Formula & Case & Functional & Remark & Total activation energy for diffusion along [$\bar{1}$01] [eV] & Total activation energy for diffusion along [1$\bar{2}$1] [eV] & Minimum activation energy over directions, referenced to bulk diffusion [eV] & Activation energy in the easiest direction minus the bulk value, plus the segregation energy [eV] \\
\hline
oxygen interfacial diffusion at the coincidence-lattice interface of Cu(111) against N-terminated WC-type TaN(0001) & 4:3 heterointerface supercell, azimuthal angle 30°, misfit strain of -0.6% and -0.6% accommodated in TaN & DFT-PBEsol & the same calculation in r2SCAN missed its lab check; an idealized interface & 0.82 & 0.82 & 0.24 & -0.01 \\